Simulation summary

monoclinic Na₃BiSnO₅ (sodium bismuth tin oxide) in C2/m, monoclinic | DFT (r2SCAN) | r2SCAN electronic dielectric constant 3.81
rhombohedral LiNb₄S₈ (lithium niobium sulfide) in R3m, rhombohedral | r²SCAN, fully quasi-harmonic | orientationally averaged coefficient of linear thermal expansion αL at 300 K from fully quasiharmonic r²SCAN calculations 17.6 ×10⁻⁶ K⁻¹